Computed values

* titanium scandium nitride (Ti₆Sc₂N) [P-3m1, #164]: PBEsol+DMFT largest screened d-shell local moment in the paramagnetic phase 0.180 μ_B, largest instantaneous d-electron local moment 1.646 μ_B, mass enhancement factor 1.200
* intermetallic CoAg₂Cu₂ [I4/mmm, #139]: PBEsol+DMFT largest screened d-shell local moment in the paramagnetic phase 1.360 μ_B, largest instantaneous d-electron local moment 1.735 μ_B, mass enhancement factor 4.982
* intermetallic Cu₂CoAl₂ [I4/mmm, #139]: PBEsol+DMFT largest screened d-shell local moment in the paramagnetic phase 0.755 μ_B, largest instantaneous d-electron local moment 1.512 μ_B, mass enhancement factor 2.101
* intermetallic TaTi₅Fe₄Cu₂ [I4/mmm, #139]: PBEsol+DMFT largest screened d-shell local moment in the paramagnetic phase 0.261 μ_B, largest instantaneous d-electron local moment 1.707 μ_B, mass enhancement factor 1.307
* intermetallic WFe₂Ni [P4/mmm, #123]: PBEsol+DMFT largest screened d-shell local moment in the paramagnetic phase 0.504 μ_B, largest instantaneous d-electron local moment 1.821 μ_B, mass enhancement factor 1.664
* magnesium copper tungsten nitride (MgCu₂WN₄) [I-42m, #121], [100] axis strained uniaxially by +3%: PBEsol+DMFT largest screened d-shell local moment in the paramagnetic phase 0.025 μ_B, largest instantaneous d-electron local moment 0.486 μ_B, mass enhancement factor 1.014
* Fe₂Co₄Si₃Ge [Pmm2, #25]: PBEsol+DMFT largest screened d-shell local moment in the paramagnetic phase 1.777 μ_B, largest instantaneous d-electron local moment 2.271 μ_B
* intermetallic FeAu₂Ag₆ [C2/m, #12]: PBEsol+DMFT largest screened d-shell local moment in the paramagnetic phase 2.766 μ_B, largest instantaneous d-electron local moment 2.855 μ_B
* fcc Fe, -1.5% [110] uniaxial strain, lateral dimensions fixed: PBEsol+DMFT largest screened d-shell local moment in the paramagnetic phase 1.537 μ_B, largest instantaneous d-electron local moment 2.302 μ_B, mass enhancement factor 3.726
* intermetallic Sc₄RhCu₂Pb [R-3m, #166], in the Sc₄RhCu₂Ga lattice: PBEsol+DMFT largest screened d-shell local moment in the paramagnetic phase 0.032 μ_B, largest instantaneous d-electron local moment 1.191 μ_B, mass enhancement factor 1.004
* AgCo4 [I4/m], on the lattice of IrCo4: PBEsol+DMFT largest screened d-shell local moment in the paramagnetic phase 0.849 μ_B, largest instantaneous d-electron local moment 1.613 μ_B, mass enhancement factor 2.415
* intermetallic HfFe₂Pd₉ [P4/mmm, #123], under biaxial strain of -1% in the (110) plane: PBEsol+DMFT largest screened d-shell local moment in the paramagnetic phase 2.996 μ_B, largest instantaneous d-electron local moment 3.107 μ_B
* BaVSbO₆ [P312, #149]: PBEsol+DMFT largest screened d-shell local moment in the paramagnetic phase 0.000 μ_B, largest instantaneous d-electron local moment 1.433 μ_B
* Ni₄BGe [P4/mmm, #123]: PBEsol+DMFT largest screened d-shell local moment in the paramagnetic phase 0.014 μ_B, largest instantaneous d-electron local moment 1.016 μ_B, mass enhancement factor 1.254
* Fe6AlSnC2 [P4/mmm], P4/mmm order with 33% unlike pairs: PBEsol+DMFT largest screened d-shell local moment in the paramagnetic phase 0.929 μ_B, largest instantaneous d-electron local moment 1.937 μ_B, mass enhancement factor 2.340
* intermetallic Co₄Cu₃ [I4/mmm, #139]: PBEsol+DMFT largest screened d-shell local moment in the paramagnetic phase 0.985 μ_B, largest instantaneous d-electron local moment 1.663 μ_B, mass enhancement factor 2.768
* RuPt5 [C2/m], at 16 GPa: PBEsol+DMFT largest screened d-shell local moment in the paramagnetic phase 0.282 μ_B, largest instantaneous d-electron local moment 1.613 μ_B, mass enhancement factor 1.072
* Ti₆C₃S₂ [C2/m, #12], under biaxial strain of -1% in the (100) plane: PBEsol+DMFT largest screened d-shell local moment in the paramagnetic phase 0.095 μ_B, largest instantaneous d-electron local moment 1.560 μ_B, mass enhancement factor 1.137
* SrMnIrAs2 [F222], +1.6% uniaxial strain along [001]: PBEsol+DMFT largest screened d-shell local moment in the paramagnetic phase 2.512 μ_B, largest instantaneous d-electron local moment 2.957 μ_B
* Pb₃NiN₂O [P4/mmm, #123]: PBEsol+DMFT largest screened d-shell local moment in the paramagnetic phase 0.120 μ_B, largest instantaneous d-electron local moment 0.977 μ_B, mass enhancement factor 1.167
* nickel sodium manganese oxide (NiNa₂Mn₂O₆) [R3, #146], in the NiAg₂Mn₂O₆ lattice: PBEsol+DMFT largest screened d-shell local moment in the paramagnetic phase 2.955 μ_B, largest instantaneous d-electron local moment 3.132 μ_B
* intermetallic TaCoIrNi [Pmmm, #47]: PBEsol+DMFT largest screened d-shell local moment in the paramagnetic phase 0.364 μ_B, largest instantaneous d-electron local moment 1.458 μ_B, mass enhancement factor 1.507
* intermetallic WFeRu₆ [P4/mmm, #123]: PBEsol+DMFT (remark: not the ground state) largest screened d-shell local moment in the paramagnetic phase 1.168 μ_B, largest instantaneous d-electron local moment 2.158 μ_B, mass enhancement factor 1.617
* Fe3Si [Fm-3m], +2.4% uniaxial strain along [001], other dimensions held: PBEsol+DMFT largest screened d-shell local moment in the paramagnetic phase 2.318 μ_B, largest instantaneous d-electron local moment 2.591 μ_B
* mercury chromium oxide (HgCr₂O₄) [I4₁/amd, #141], under biaxial strain of -2% in the (100) plane: PBEsol+DMFT largest screened d-shell local moment in the paramagnetic phase 2.932 μ_B, largest instantaneous d-electron local moment 3.066 μ_B
* L21 InMnAu₂: PBEsol+DMFT largest screened d-shell local moment in the paramagnetic phase 3.776 μ_B, largest instantaneous d-electron local moment 3.867 μ_B
* intermetallic Co₂PtFe₈ [C2/m, #12]: PBEsol+DMFT largest screened d-shell local moment in the paramagnetic phase 2.352 μ_B, largest instantaneous d-electron local moment 2.648 μ_B
* intermetallic MnFe₅ [Amm2, #38]: PBEsol+DMFT largest screened d-shell local moment in the paramagnetic phase 0.336 μ_B, largest instantaneous d-electron local moment 2.053 μ_B, mass enhancement factor 1.513
* intermetallic Nb₃WFe₂ [P4/mmm, #123]: PBEsol+DMFT largest screened d-shell local moment in the paramagnetic phase 0.710 μ_B, largest instantaneous d-electron local moment 1.871 μ_B, mass enhancement factor 1.806
* ScTi2As [Cmcm]: PBEsol+DMFT largest screened d-shell local moment in the paramagnetic phase 0.285 μ_B, largest instantaneous d-electron local moment 1.684 μ_B, mass enhancement factor 1.203
* intermetallic TaCo₂Pd [Pmmn, #59]: PBEsol+DMFT largest screened d-shell local moment in the paramagnetic phase 0.380 μ_B, largest instantaneous d-electron local moment 1.492 μ_B, mass enhancement factor 1.585
* niobium carbide (Nb₃C₂) [P4/mbm, #127]: PBEsol+DMFT largest screened d-shell local moment in the paramagnetic phase 0.094 μ_B, largest instantaneous d-electron local moment 1.681 μ_B, mass enhancement factor 1.072